Calculated properties

compound	symmetry	case	functional	remark	result	measured
YCu4Zn2	I4/mmm	neutral Cu-site vacancy, 28-atom supercell	DFT-HSE06	-	density of states within about 0.4 eV of the Fermi level 0.360 states/eV per atom	-
SrMo3W3S8	P1	-	DFT-r2SCAN	doubtful: the cells may differ in a second way, such as a distortion that only some of them made, so their differences needn't come from the stated change	volume 19.4 Å³ per atom	-
Ac2CoSnO6	C2/m	Cu substitutional on Co, sublattice concentration 1/4	r2SCAN+rVV10	not the ground state	net spin moment of the cell 10 μB; largest spin moment on one atom 2.630 μB	-
hafnium(IV) oxide (HfO2)	Pbcn	(010)-oriented surface, slab thickness = 11.4 Å	DFT-HSE06	-	ionization energy 7.92 eV	-
(010)-oriented CsRb2LaF6 surface	C2/m	slab thickness = 10.5 Å	DFT-HSE06	-	surface energy 0.23 J/m²	-
ordered Mg0.5Zn1.5Ga	Immm	Sn substitutional on Mg, sublattice concentration 1/6	DFT-PBEsol	-	density of states within about 0.4 eV of the Fermi level 0.300 states/eV per atom	-
CeMn2Si2	I4/mmm	-	DFT-PBEsol	-	density of states within about 0.4 eV of the Fermi level 1.590 states/eV per atom; spin polarisation near the Fermi level -0.38 %; largest spin moment on one atom 1.801 μB	-
ordered Sn0.5Ge2.5C	P1	-	DFT-r2SCAN	doubtful: the average over energy may be far from the value at the Fermi level itself, and can even change the other way	density of states within about 0.4 eV of the Fermi level 0.040 states/eV per atom	-
Ta2PdC	R-3m	neutral Pd vacancy, 28-atom cell	HISS	-	density of states within about 0.4 eV of the Fermi level 0.402 states/eV per atom	-
HfPtSe3Te	C2/m	sheet, 2 layers thick	r2SCAN+D3(BJ)	-	density of states within about 0.2 eV of the Fermi level 0.185 states/eV per atom	-
LiNbO3-type zinc tin trioxide	-	Ag substitutional on Zn, sublattice concentration 1/8	DFT-r2SCAN	-	theoretical widest gap near the Fermi level 0.881 eV; theoretical gap between filled and empty levels 0.000 eV	undoped ZnSnO3 (R3c): band gap 3.4 eV
Pb2SnSeTe2	P1	-	DFT-HSE06	-	theoretical widest gap near the Fermi level 0.576 eV; theoretical gap between filled and empty levels 0.576 eV	-
magnesium dioxide (MgO2)	Pa-3	Au substitutional on Mg, sublattice concentration 1/16	DFT-r2SCAN	-	lattice constant a 4.872 Å; mean distance from the doped site to its 6 nearest neighbours 2.285 Å; change in volume per atom 2.371 %	-
(10-10)-oriented ordered Sn0.5Ge0.5 surface	P6_3mc	H-passivated thin film, t = 15.0 Å	DFT-HSE06	-	theoretical band gap 0.74 eV	-
Fe9O10	P-1	neutral interstitial Fe, Fe-rich environment, 38 atoms per supercell	DFT-PBEsol	not the ground state	formation energy 1.06 eV	-
Ga2Se5	I4/m	Si substitutional on Ga, sublattice concentration 1/8	DFT (LDA)	doubtful: it includes the strain energy of another functional's geometry	substitution energy 1.47 eV	-